Calculated properties

| Crystal | Space group | System | experimental value | Functional | Result |
|---|---|---|---|---|---|
| (100) Na5ClBr4 surface | I4/mmm | 4.2 Å thick film | - | SevenNet-0 (machine-learned potential) | surface energy 0.24 J/m2 |
| KHg2 | Imma | (110) surface, 8.6 Å film | - | DFT-LDA | density of states within about 0.2 eV of the Fermi level 0.391 states/eV per atom |
| cubic CoSe2 | Pa-3 | - | a = 5.85 Å (C2 (pyrite type)) | DFT (PBE) | lattice constant a 5.847 Å |
| (110) CdZnO2 surface | P4/mmm | 9.2 Å thick film | - | r2SCAN meta-GGA | electron affinity 4.38 eV |